DFT results

monoclinic Mg₃WN₄ (magnesium tungsten nitride) in P2/c was studied in r²SCAN, where its density ρ equals 6.40 g cm⁻³, its formation energy with respect to competing phases equals 83 meV atom⁻¹ and its cohesive energy equals 5.02 eV per atom. Within GGA-PBE, orthorhombic intermetallic ZrWZn in Imma is found to have a G-modulus of 69 GPa and a Young's modulus (Y) of 180 GPa.